Calculated properties

CaMgGe (P4/nmm, tetragonal), (001) surface plane, 14.6 Å thick layer; r2SCAN+rVV10; E_vac − E_CBM: 1.86 eV
BaYb2NiO5, thin film exposing the (100) face, thickness of about 7 Å, with substitution of the outermost Ni by Pt; MGGAC (remark: doubtful; 4f levels left out); E_vac − E_CBM: 2.05 eV
Ge4Si (C2/m, monoclinic), (100) surface plane, 17.2-Å-thick slab passivated with hydrogen; rev-vdW-DF2; E_vac − E_CBM: 3.90 eV
LiBaP (P-6m2, hexagonal), (11-20) surface plane, 8.7 Å thick layer; r2SCAN; E_vac − E_CBM: 1.80 eV
CaZrP2 (R3m), (11-20) surface, 7.6 Å film; r2SCAN+SOC; E_vac − E_CBM: 3.57 eV
SrHOI (P63mc, hexagonal), (11-20) surface plane, 4.2 Å thick layer; HISS; E_vac − E_CBM: 1.77 eV
silver gallium ditelluride (P21/c, monoclinic), (010) surface plane, 8.2 Å thick layer; PBEsol; E_vac − E_CBM: 4.03 eV
Ga2Al3As2Sb3 (R3m, rhombohedral), (11-20) surface plane, 4.2 Å thick layer; HSE12s; E_vac − E_CBM: 3.59 eV